Relaxed structures from a DFT study of O on N's site near the interface of SiO2 on Si3N4

They can include metastable forms and reference structures, such as a clean host or a free molecule. Learned potentials proposed many of the starting structures, and made any amorphous part.

A periodic cell (H22N161O151Si194, charge -1), relaxed in HSE06:
528
Lattice="11.3 11.3 0 -11.3 11.3 0 0.0291 0.0511 25.4063" pbc="T T T"
Si 1.085 7.982 0.006
O -4.979 10.164 0.142
Si -4.411 8.646 0.245
Si 3.285 9.704 0.198
O 6.378 10.184 0.247
O -2.236 5.929 0.347
Si 6.879 8.657 0.276
Si -8.078 9.749 0.313
O -0.769 10.608 0.335
O 10.498 10.589 0.322
N 1.835 6.51 0.367
O -2.275 17.202 0.36
N 1.809 17.785 0.366
N -0.568 19.172 0.449
N -0.54 7.909 0.461
O 3.95 11.129 0.584
Si -1.643 2.27 0.677
Si -1.634 13.552 0.721
O 5.024 5.924 0.784
N -7.094 8.395 0.805
N 4.24 8.387 0.799
O 5.016 17.271 0.782
O -0.2 2.974 0.949
N 1.766 9.321 0.874
N 1.685 20.582 0.884
O -0.188 14.256 0.969
Si 1.162 2.04 1.068
N -7.509 11.162 1.091
Si 1.189 13.336 1.088
Si -5.155 16.095 1.084
Si 6.152 16.153 1.068
N -2.976 3.128 1.238
Si 3.496 3.833 1.33
Si -5.777 10.919 1.292
Si 5.438 10.995 1.269
N -2.974 14.395 1.31
Si 3.504 15.158 1.337
Si -1.253 6.646 1.418
Si -1.286 17.92 1.422
N -5.007 12.337 1.637
N 6.224 12.414 1.581
O -8.726 13.84 1.676
O 2.612 13.842 1.668
N -6.193 14.81 1.72
N 5.123 14.892 1.711
N -4.658 7.986 1.828
N -2.007 12.17 1.844
N 9.257 12.194 1.802
N 6.629 7.978 1.856
Si -0.63 11.136 1.903
Si 10.612 11.145 1.877
N -0.059 5.54 2.009
Si 1.566 6.159 1.986
Si 7.759 12.931 2.015
N -0.09 16.818 2.019
Si 1.532 17.439 1.987
Si -3.497 12.896 2.094
N 0.672 0.897 2.212
N 0.718 12.19 2.231
N 2.734 4.961 2.334
N -4.142 5.316 2.401
Si -6.257 8.425 2.372
Si 5.042 8.465 2.372
N 2.719 16.267 2.356
N -4.177 16.584 2.429
Si 1.435 9.26 2.615
Si 1.303 20.506 2.579
N 5.148 10.132 2.726
Si -5.763 13.459 2.73
Si 5.543 13.544 2.717
Si -3.222 3.918 2.76
N -6.091 10.063 2.804
Si -3.251 15.198 2.814
N -0.32 21.089 2.848
Si -3.881 6.947 2.95
N -2.126 7.135 2.898
H -0.908 9.047 2.95
N -0.223 9.786 2.853
Si -7.537 11.029 2.886
N -2.155 18.411 2.904
H -1.029 20.372 2.948
Si -3.913 18.222 2.967
N 1.537 7.563 3.09
N 1.472 18.857 3.087
N -4.21 13.852 3.422
N 7.126 13.887 3.367
Si -0.297 4.637 3.453
H 3.442 7.296 3.532
N -8.914 10.196 3.509
Si -0.308 15.917 3.469
H 3.632 18.188 3.465
N 2.498 10.141 3.625
N -6.984 12.57 3.635
N 0.888 3.43 3.734
N -1.787 3.871 3.72
N -6.887 7.489 3.68
N 4.404 7.557 3.694
N 4.426 12.71 3.67
N 0.884 14.723 3.738
Si 0.704 1.703 3.828
Si 2.396 4.241 3.842
N -1.802 15.156 3.755
Si 4.16 10.924 3.91
Si 0.738 12.984 3.857
Si 2.387 15.532 3.874
H -1.588 1.85 4.081
H -1.544 13.212 4.109
N -0.84 1.282 4.444
N -0.828 12.589 4.446
Si -1.634 6.732 4.534
Si -1.653 18.014 4.539
N -0.131 6.008 4.639
N -4.47 7.386 4.575
N 6.791 7.376 4.585
N 2.414 5.659 4.73
Si 1.35 6.918 4.739
N 2.417 16.976 4.738
N -0.143 17.302 4.654
Si 1.343 18.221 4.733
N -9.343 12.443 4.899
N 1.967 12.452 4.939
N 3.438 3.52 4.989
N 3.398 14.82 5.047
N -2.85 5.567 5.104
Si -9.408 10.719 5.096
Si 3.571 13.14 5.138
Si -7.776 13.16 5.103
N -2.884 16.857 5.103
Si -6.053 7.202 5.154
Si 5.203 7.214 5.169
Si 1.912 10.706 5.15
H -3.872 13.757 5.207
H 7.407 13.779 5.18
Si -2.269 4.025 5.437
Si -2.278 15.331 5.468
N 0.306 10.44 5.681
N 0.324 21.704 5.663
N -2.031 7.789 5.844
Si -1.018 11.624 5.786
Si 10.275 11.597 5.77
N -2.058 19.073 5.845
Si -3.507 6.856 5.917
N 8.05 14.025 5.941
Si -3.54 18.147 5.918
Si 3.297 4.976 5.962
N 4.851 5.66 6.027
N -3.234 14.014 5.969
Si 3.305 16.286 5.971
N 4.869 16.967 6.017
N 1.839 7.64 6.248
N -8.229 10.14 6.233
N 1.854 19.002 6.22
N -2.389 10.692 6.272
N 8.91 10.672 6.263
H -0.449 4.991 6.362
H -5.748 10.667 6.426
H -0.481 16.337 6.391
N -6.236 8.274 6.549
N 2.887 10.076 6.473
H 5.585 10.583 6.501
N -1.125 4.291 6.642
N 5.01 8.259 6.575
N -7.13 12.827 6.683
N 4.204 12.834 6.72
N -1.159 15.643 6.679
Si -7.944 8.521 6.795
Si 4.258 11.092 6.811
Si 3.299 8.492 6.89
Si -1.994 9.099 6.887
Si -2.03 20.377 6.892
Si -7.023 11.126 6.968
N -0.577 0.833 7.309
N -0.598 12.169 7.331
N 2.267 5.123 7.37
N -4.295 6.556 7.388
Si 0.369 10.662 7.382
N 2.284 16.479 7.385
Si -5.52 16.564 7.432
Si 5.797 16.568 7.426
N -4.32 17.854 7.394
Si 0.344 21.922 7.37
Si 7.457 13.784 7.534
Si -3.837 13.79 7.554
N -5.248 14.834 7.642
N -3.604 9.163 7.736
N 7.666 9.158 7.723
Si -3.321 10.897 7.744
Si 7.956 10.894 7.732
N 6.065 14.846 7.66
Si 1.834 18.095 7.748
Si 1.809 6.737 7.758
Si -4.968 8.135 7.842
Si 6.294 8.134 7.846
N -0.54 9.298 7.947
N -4.51 12.169 7.917
N 6.793 12.172 7.902
N -0.556 20.572 7.944
N -9.678 11.49 8.134
Si -6.629 13.838 8.086
Si 4.672 13.839 8.098
Si -1.054 3.778 8.233
N 1.597 11.562 8.174
N 0.575 3.134 8.276
N 0.566 14.487 8.281
Si -1.066 15.118 8.263
N 3.169 18.998 8.328
Si 0.521 1.473 8.405
N 3.145 7.607 8.377
Si 0.499 12.823 8.419
N -2.375 2.698 8.486
N -2.391 14.034 8.523
Si 1.947 4.035 8.635
Si 1.954 15.368 8.637
N -7.092 10.841 8.696
N 4.197 10.835 8.657
N 4.911 16.847 8.843
N 4.916 5.506 8.87
N 0.552 6.932 8.939
N -8.043 14.362 8.885
N 3.266 14.401 8.897
N 0.584 18.249 8.944
N 8.862 11.146 9.172
N -2.433 11.172 9.189
Si 5.619 11.648 9.191
Si -5.641 11.666 9.231
Si 0.24 8.601 9.283
Si 0.228 19.899 9.294
Si -8.714 10.959 9.424
Si 2.606 10.972 9.394
Si 4.304 18.315 9.434
Si 4.302 6.971 9.463
N -5.678 8.146 9.457
N 5.605 8.122 9.467
N -1.087 4.832 9.587
Si 9.397 12.74 9.561
Si -1.905 12.769 9.586
H -5.992 16.244 9.615
N -1.097 16.182 9.608
H 5.27 16.277 9.598
N 5.089 13.143 9.71
N -6.208 13.152 9.711
N 1.69 9.547 9.843
N 1.682 20.841 9.86
N -0.224 1.238 9.961
N -0.232 12.6 9.984
H -1.939 4.807 10.125
N 1.701 4.821 10.161
Si 0.231 5.726 10.197
H -1.925 16.125 10.179
N 1.703 16.135 10.172
Si 0.245 17.044 10.209
N -4.839 10.648 10.298
N 6.444 10.641 10.272
Si -7.741 13.579 10.415
Si 3.561 13.586 10.414
Si -3.255 11.184 10.675
Si 8.024 11.175 10.653
N -8.901 12.278 10.663
N 2.404 12.292 10.673
Si -5.428 9.135 10.834
Si 5.854 9.135 10.827
N -0.392 8.677 10.879
N -0.4 19.974 10.889
H -2.504 7.046 11.024
N -2.873 12.879 10.986
N 8.43 12.869 10.958
N 3.868 17.789 11.027
H -2.505 18.331 11.048
N 3.873 6.461 11.056
Si 2.929 16.318 11.347
Si 0.642 0.839 11.358
Si 2.916 5.005 11.353
Si 1.177 9.211 11.44
Si 0.66 12.161 11.356
Si 1.171 20.5 11.456
N -7.64 14.759 11.712
N 3.666 14.773 11.712
N -0.145 6.244 11.833
Si -1.327 7.54 11.752
N -0.13 17.553 11.849
Si -1.329 18.834 11.769
O -4.25 8.741 11.916
O 7.037 8.739 11.909
N -6.823 9.165 11.907
N 4.468 9.156 11.913
N -2.593 10.755 12.226
N 8.691 10.75 12.209
Si -7.532 7.631 12.308
Si 3.76 7.625 12.316
N -10.352 10.662 12.27
N 0.944 10.671 12.26
N 2.034 8.005 12.383
N 2.042 19.312 12.396
Si -2.214 12.467 12.487
Si 9.072 12.458 12.465
N -0.521 1.572 12.58
N -0.513 12.886 12.596
O 2.214 5.402 12.777
O 2.242 16.721 12.78
Si 1.144 6.611 12.918
O -5.701 16.031 12.943
O 5.607 16.033 12.934
Si 1.159 17.915 12.933
Si -3.857 9.935 12.991
Si 7.431 9.931 12.982
N -5.208 11.058 13.029
N 6.082 11.054 13.022
Si -6.776 14.824 13.248
Si 4.524 14.831 13.248
N -1.69 8.165 13.307
Si -6.681 10.234 13.304
Si 4.609 10.232 13.303
N -1.694 19.464 13.318
H -1.128 8.988 13.498
O -8.029 11.114 13.507
O 3.266 11.116 13.509
H -1.133 20.286 13.513
O 8.034 12.933 13.647
O -5.888 13.536 13.591
O 5.404 13.537 13.588
N -6.637 7.049 13.746
O -3.254 12.931 13.674
N 4.648 7.046 13.76
Si -9.588 10.735 13.784
Si 1.703 10.744 13.775
Si -5.286 5.959 13.906
O -3.84 6.749 13.883
Si -4.785 12.44 13.949
Si 6.505 12.439 13.937
Si -5.299 17.26 13.917
O -3.851 18.049 13.894
Si 0.106 1.857 14.119
Si 0.12 13.178 14.128
O 1.161 3.069 14.195
O 1.185 14.383 14.197
O 0.833 6.883 14.499
Si -2.886 7.941 14.506
O 0.845 18.184 14.514
Si -2.894 19.242 14.514
O 3.586 3.719 14.602
N -3.727 9.439 14.64
N 7.566 9.441 14.636
O -10.364 11.857 14.611
O 0.938 11.867 14.613
O 3.599 15.033 14.614
O 1.517 9.425 14.657
O 1.532 20.723 14.678
N -6.446 9.542 14.89
N 4.848 9.544 14.892
O -1.066 2.102 15.181
Si -6.773 7.914 15.235
Si 4.512 7.919 15.244
O -1.036 13.457 15.2
O -5.093 5.161 15.315
O -5.109 16.465 15.328
Si 2.232 3.279 15.405
Si 1.525 8.024 15.437
Si 2.244 14.592 15.416
O -4.903 11.828 15.463
O 6.396 11.831 15.454
Si 1.544 19.319 15.455
Si -5.01 10.189 15.618
Si 6.285 10.194 15.616
O 3.041 7.635 15.828
O 3.062 18.923 15.827
O -2.19 7.76 15.95
O -2.19 19.061 15.956
O -8.879 13.172 16.242
O -5.659 7.397 16.323
O 5.622 7.401 16.336
O 2.422 13.181 16.25
O 1.521 4.358 16.435
O 1.53 15.67 16.452
Si -4.961 5.968 16.704
Si -4.972 17.276 16.715
Si -1.067 1.966 16.78
O -0.788 5.809 16.828
Si -1.046 13.287 16.797
O -0.799 17.095 16.837
O 0.804 8.255 16.855
O 0.839 19.54 16.884
Si -1.999 6.795 17.227
O -5.138 9.966 17.232
O 6.162 9.973 17.231
O -2.535 12.846 17.163
O 8.754 12.815 17.172
Si -2.002 18.094 17.233
O 0.095 0.974 17.279
O -3.471 6.098 17.329
O 0.096 12.263 17.276
O -3.479 17.407 17.334
Si 0.199 4.653 17.369
Si -9.6 12.2 17.375
Si 1.701 12.196 17.373
Si 0.215 15.967 17.397
O -0.758 3.372 17.467
O -9.327 10.579 17.491
O 1.974 10.573 17.482
O -0.711 14.665 17.529
O 5.482 16.421 17.738
O -5.821 16.43 17.756
Si 1.222 9.245 18.08
Si 1.232 20.551 18.102
O -6.599 14.103 18.404
O 4.696 14.093 18.393
Si -3.312 13.089 18.546
O -1.645 7.516 18.648
Si -5.453 10.775 18.606
Si 5.845 10.767 18.613
Si 7.982 13.08 18.555
O 7.289 14.545 18.586
O -4.006 14.552 18.587
O -0.189 9.686 18.746
O -4.45 12.003 18.7
O 6.843 11.998 18.723
O -9.02 12.876 18.73
O 2.278 12.866 18.734
Si -5.475 15.217 18.747
Si 5.818 15.211 18.736
O -1.64 18.816 18.652
O -0.194 20.991 18.737
O -6.905 11.47 18.752
O 4.392 11.461 18.763
O 0.589 5.028 18.873
O 0.603 16.389 18.893
O 2.111 8.367 19.141
Si -7.459 12.945 19.14
Si 3.84 12.94 19.141
O 2.114 19.705 19.195
Si -1.324 8.844 19.541
Si -1.316 20.145 19.544
O -2.239 12.801 19.708
O 9.056 12.802 19.719
O -2.735 9.591 19.755
O 8.571 9.584 19.77
O -5.257 9.846 19.924
O 6.046 9.828 19.924
O 3.85 6.534 20.176
O -5.515 15.934 20.188
O 5.764 15.936 20.171
O 3.859 17.877 20.223
Si 2.506 7.427 20.42
Si 0.736 4.933 20.472
Si 0.756 16.269 20.494
Si 2.521 18.776 20.482
O 1.848 3.791 20.726
O -7.374 13.393 20.687
O 3.93 13.402 20.684
O 1.864 15.115 20.722
Si -3.92 9.852 20.844
O 1.307 6.41 20.862
Si 7.378 9.84 20.852
O 1.33 17.741 20.912
Si 4.859 5.616 21.077
O -0.727 8.731 21.056
Si 4.863 16.919 21.085
O -0.697 20.039 21.052
Si -2.315 12.291 21.241
Si 8.973 12.284 21.25
O -0.649 4.525 21.261
O -0.625 15.843 21.283
Si 3.145 3.239 21.515
O -3.624 11.332 21.487
O 7.667 11.323 21.492
Si 3.15 14.546 21.517
O 10.237 11.349 21.614
O -1.053 11.353 21.601
O 2.85 8.393 21.673
O 2.878 19.76 21.728
O 4.009 4.54 21.945
O -2.324 2.396 22.046
O -5.478 6.533 21.984
O 5.786 6.556 21.984
O -4.021 8.719 21.993
O 7.284 8.707 22.003
O -2.31 13.705 22.032
O 4.019 15.842 21.957
Si -0.47 9.944 22.134
Si -0.465 21.245 22.143
O 1.116 10.218 22.329
O 1.112 21.555 22.368
Si -1.251 3.551 22.453
Si -1.236 14.854 22.459
O -8.624 13.781 22.834
O 2.675 13.777 22.828
Si -4.468 7.418 22.875
Si 6.819 7.412 22.884
Si 2.165 9.137 22.916
O 0.005 2.707 22.993
Si -9.114 9.208 22.974
O 0.008 13.996 23.003
O -3.175 6.523 23.276
O -3.213 17.777 23.275
O -1.163 9.478 23.51
O -1.168 20.748 23.503
Si 1.418 2.965 23.694
O -1.964 4.348 23.668
Si 1.424 14.256 23.7
O -1.959 15.636 23.68
O 1.463 4.643 23.766
O 1.252 8.129 23.802
O 1.467 15.935 23.76
O 1.28 19.45 23.808
O 3.698 6.552 24.015
O 3.247 9.719 23.965
O 3.678 17.871 24.009
O -8.086 9.844 24.065
Si -2.935 5.396 24.432
N -5.172 7.816 24.384
N 6.134 7.818 24.4
Si -2.955 16.662 24.438
Si 2.555 5.526 24.602
Si 2.551 16.825 24.596
H -1.699 1.83 24.711
H -1.724 13.135 24.749
O 1.501 1.901 24.912
O 1.515 13.202 24.925
O -4.355 4.825 25.004
O -4.359 16.054 25.023
Si -6.584 7.2 25.123
Si 4.739 7.17 25.135
Si -1.316 9.291 25.106
Si -1.336 20.562 25.097
O 3.362 4.247 25.19
O 3.369 15.565 25.195
O -2.835 8.899 25.368
O 8.456 8.854 25.361
Si 1.085 19.299 25.402
